Formula	Space group	Functional	Bulk modulus B [GPa]
Tl₂Cd₃Sb₃	C2/m	r2SCAN+rVV10	43
In₂RhHf₆	P-62m	r2SCAN	121
SnMn₂F₈	C2/m	r2SCAN+U	61
AlAu₄Sc₂Ca	R-3m	r2SCAN	72
CuAu4Al2	R-3m	r2SCAN	132
AlCr₂TiC₂	P6₃/mmc	r2SCAN	167
NbCa₃O₆	R-3	r2SCAN	109
CrNiO₄	Cmcm	r2SCAN+U	85